Computed values

compound & symmetry & case & functional & remark & result & experimental value \\
\hline
gaseous ZrCl & - & name: zirconium monochloride & ωB97M-V without VV10//ωB97X-D3(BJ) & not checked against measurements; a ground state's spin is unsure & rotationally averaged electronic polarisability in the static limit 17.8 Å^3 & - \\
transition state of the gas-phase protolysis Mo(CH2CHCH2)Cp(CO)2 + HCOOH → Mo(HCOO)Cp(CO)2 + CH3CHCH2 & - & on the singlet potential energy surface & ωB97X-D3(BJ) & - & d(H–C) of the forming bond 1.26 angstrom; MBO of the forming H–C bond 0.51 & - \\
an isolated pair of neutral Cu and W atoms & - & lowest electronic state found, relative to the separate atoms & scalar-relativistic Hartree-Fock & not checked against measurements; lacks spin-orbit coupling, which matters here & pair potential V(r) at r = 1.6 Å 11.87 eV; pair potential V(r) at r = 1.8 Å 5.567 eV; pair potential V(r) at r = 2 Å 2.476 eV; pair potential V(r) at r = 2.2 Å 0.982 eV & - \\
GaAs & F-43m & interstitial He at the antiphase boundary on (110), after sliding sideways from the ideal structure, charge 0 & HSE06 on r²SCAN geometries (VASP) & not checked against measurements & defect–fault interaction energy at the energetically preferred fault site, negative if attractive 0.009 eV; E_seg at the most stable site near the fault, negative for binding -0.005 eV & - \\
the gas-phase reaction CH3N(CH3)CH2C(CH3)O → CH3N(CH2)CH3 + CH3CO & - & - & ωB97M(2)//PBE0-D3(BJ) & not checked against measurements & ΔH_298K of reaction 312.1 kJ mol⁻¹ & - \\
HCHO* → CH2* + O* on the Ni/Si-terminated NiSi(010) surface (lattice parameters b < a < c) & - & - & harmonic transition-state theory on r²SCAN+rVV10//rev-vdW-DF2 & the same calculation in rev-vdW-DF2 missed its lab check on barriers & log10 of the rate constant of the forward reaction in s⁻¹ at 200 °C -1.8; log10 of the rate constant of the forward reaction in s⁻¹ at 300 °C 0.8; log10 of the rate constant of the forward reaction in s⁻¹ at 400 °C 2.6; base-10 logarithm of the per-site reverse rate constant in s⁻¹ at 300 °C and unit coverages -8.9; log10 of the reactive sticking coefficient at 300 °C 0.0 & - \\
amorphous Ga-Zn oxide (Ga:Zn = 5:1) & - & O atom (neighbours Ga at 1.80 Å (which has 4 O), Ga at 1.83 Å (3 O); 2.72 Å from the defect) at an O vacancy holding one H (charge 0; as H on metal; the missing O was bonded to 3 Ga; nearest metals Ga at 1.7 Å, Ga at 1.9 Å, Ga at 2.1 Å, Ga at 3.4 Å and Ga at 3.5 Å) & LAK on r²SCAN geometries & not checked against measurements; a learned potential made the glass; it may ionize in a larger cell; this form is never the stable one in HSE06 & ¹⁷O isotropic hfcc -131 MHz; ¹⁷O hyperfine tensor eigenvalue closest to zero -116 MHz; intermediate-magnitude principal value of the ¹⁷O hyperfine tensor -117 MHz; largest-magnitude ¹⁷O A-tensor principal component -159 MHz & - \\
gaseous MoO2(Me-amd)2 & - & name: bis(N,N'-dimethylacetamidinato)dioxomolybdenum & binary-encounter-Bethe (BEB) theory on Hartree-Fock orbitals with an ωB97M-V threshold & not checked against measurements; Hartree-Fock's electronic state may differ from DFT's & Maxwellian electron-impact ionization rate coefficient at Te = 2 eV 8.3e-16 m³/s; Maxwellian electron-impact ionization rate coefficient at Te = 3 eV 5.9e-15 m³/s; Maxwellian electron-impact ionization rate coefficient at Te = 5 eV 3.8e-14 m³/s; Maxwellian electron-impact ionization rate coefficient at Te = 10 eV 2.1e-13 m³/s & - \\
gaseous MoOClI & - & name: chloroiodooxomolybdenum & CCSD(T)//ωB97X-D3(BJ) & not checked against measurements; probably a little low, as the bonds to iodine come out too short & electron affinity at the fixed neutral geometry 2.11 eV; VDE (anion) 2.25 eV & - \\
F on O's site in amorphous In-Ga-Zn oxide (In:Ga:Zn = 5:1:3) & - & at an O site originally bonded to Zn at 2.10 Å, In at 2.10 Å, In at 2.12 Å, In at 2.33 Å, Fermi level at the conduction band minimum, against ½F2 and ½O2 & HSE06 (relaxed in HSE06) & a learned potential made the glass; not checked against measurements; one site in one model & charged-state formation energy (q = +1) -1.06 eV & - \\
gaseous Zr(NH2)3 & - & name: triamidozirconium & ωB97X-D3(BJ) & - & Zr Hirshfeld charge 0.57 e; Hirshfeld charge on each NH2 ligand -0.19 e; Hirshfeld ρs(Zr) 0.96; Hirshfeld spin population of each amido (NH₂) group 0.01 & - \\
hcp Zn & P6_3/mmc, #194 & - & GGA-PBEsol & not checked against measurements & electron-phonon coupling strength λ 0.410; λtr (∥ a) 0.339; c-axis transport electron–phonon coupling constant 0.585; logarithmically averaged phonon energy ħω_log 11.0 meV & electron–phonon coupling constant = 0.37 \\
F on O's site in amorphous In-Ga-Zn oxide (In:Ga:Zn = 4:2:3) & - & at an O site originally bonded to In at 2.05 Å, In at 2.10 Å, In at 2.11 Å & HSE06 hybrid DFT & a learned potential made the glass; not checked against measurements; one site in one model & energy change on filling the oxygen vacancy from ½F2 (charge 0 before and +1 after, Fermi level at the conduction band edge, negative if favourable) -4.19 eV; energy change on filling the oxygen vacancy from ½F2 (charge +2 before and +1 after, Fermi level at the conduction band edge, negative if favourable) -4.62 eV & - \\
the gas-phase ion-pair formation e⁻ + SiH2Et2 → SiH2Et⁻ + C2H5⁺ + e⁻ & - & - & r²SCAN-D4//ωB97X-D3(BJ) & not checked against measurements & thermochemical threshold at 0 K 10.51 eV & - \\
Ge in place of one Cu atom 5.4 Å below the Cu(100) surface & - & - & rev-vdW-DF2 & - & Ge z-coordinate relative to the top atoms of the clean slab (positive towards vacuum) -5.33 angstrom; off-center displacement of Ge 0.03 angstrom; nearest-neighbor Ge–Cu distance 2.57 angstrom; net charge on germanium (Bader partitioning) 0.03 e; largest host-lattice atomic displacement u_max 0.08 angstrom & - \\
cubic BAs & F-43m & interstitial Fe, neutral, 2 unpaired electrons & HSE06 (partly with r²SCAN force constants) + T-matrix and Boltzmann transport & the same calculation in r2SCAN missed its lab check; leaves out scattering by the defect's spin or reorientation; from a small supercell, whose images affect the defect strongly & lattice thermal conductivity (LTC) with 1 × 10^17 defects/cm^3 at room temperature 1570 W/m-K; lattice thermal conductivity κL (300 K, 1e18 defects/cm³) 1230 W/m-K; lattice thermal conductivity at room temperature for a defect concentration of 1 × 10¹⁹ cm⁻³ 496 W/m-K; κL at room temperature with 1 × 10²⁰ defects/cm³ 152 W/m-K; phonon thermal conductivity at room temperature and a defect density of 1 × 10²¹ cm⁻³ 61.8 W/m-K & - \\
removal of one bromine atom from an isolated SnHBr molecule to leave SnH & - & - & B2GP-PLYP-D3(BJ)//ωB97X-D3(BJ) & not checked against measurements & bond dissociation energy at 0 K 3.33 eV & - \\
gas-phase dissociative electron attachment e⁻ + TiF4(OMe2) → TiF3(OMe2)⁻ (as loosely held pieces) + F & - & - & PBE0-D3(BJ)//ωB97X-D3(BJ) & not checked against measurements; a ground state's spin is unsure & thermochemical threshold at 0 K 5.04 eV & - \\
TiN (100), bare & - & reaction Mo(cht)(CO)3 → Mo(cht)(CO)2* + CO* (Mo(cht)(CO)3 = tricarbonyl(cycloheptatriene)molybdenum) at a full inhibitor layer of butylphosphonic acid (bound by BuPO3H2 → PC4H10O3* + ½ H2; 5.6 per nm²), supercell area 1.78 nm², p_gas = 10 Pa & transition-state theory on rev-vdW-DF2//r²SCAN+rVV10 & not checked against measurements; a surface atom is drawn up, over an unknown barrier; from a constrained structure, not a true saddle; its electronic state is in doubt; the final products' energy is unknown; with estimated vibrations & log10 of the net turnover frequency in s⁻¹ at 150 °C, neglecting competing reactions -110.8; log10 of the net turnover frequency in s⁻¹ at 250 °C, neglecting competing reactions -90.3; log10 of the net turnover frequency in s⁻¹ at 350 °C, neglecting competing reactions -76.3 & - \\
clean RuAl(110) slab & - & F atom (bonded to Al and Ru of the surface) of reacted WF6 (split into F4W (on Al and Ru) and 2 × F (on Al and Ru)), surface coverage 1.00 nm⁻² & PBEsol ΔSCF on r²SCAN+rVV10 geometries & not checked against measurements; other products may be lower & chemical shift of the fluorine 1s binding energy relative to fluorine bonded to tungsten in WF6 vapour, corrected by adding the work function of the adsorbate-free surface -4.26 eV & - \\
Cu2O(100) with 5.6 bridging OH per nm² (a model of copper's native oxide), carrying the product of Ru(EtCp)2 → C14H17Ru* + H* (by C-H scission, and then H2O leaves to the gas, taking the surface's OH with it) & - & H2 adsorbed, supercell area 1.43 nm², p_gas = 10 Pa & transition-state theory on r²SCAN+rVV10 & not checked against measurements; the precursor's own reaction is doubtful; the reference surface relaxed to a lower form & log10(equilibrium coverage) of the molecularly adsorbed species at 250 °C, as a fraction of sites and with reactions neglected -7.9 & - \\
isolated neutral Y–Hg atom pair & - & pair energy minus the sum of the isolated-atom energies, lowest state found & scalar-relativistic LDA & not checked against measurements & pair potential V(r) at r = 2.4 Å 0.352 eV; pair potential V(r) at r = 2.6 Å -0.285 eV; pair potential V(r) at r = 2.8 Å -0.529 eV; pair potential V(r) at r = 3 Å -0.578 eV & - \\
[Pt(OH)3(H2O)]⁻ in aqueous solution & - & square planar, S = 0 & ωB97M-V/SMD//B3LYP-D4 with no outer waters & - & minimum Pt–OH Wiberg bond order 0.43; maximum Pt–OH Wiberg bond index 0.53; Wiberg bond order between Pt and coordinated water 0.26 & - \\
w-ZnO:Ca with Ca at 33.3% of cation sites & - & zero stress, one Zn32Ca16O48 special quasirandom structure (SQS) & r2SCAN meta-GGA & the same calculation in HSE06 missed its lab check & calculated electronic band gap (counting any defect levels) 2.11 eV & - \\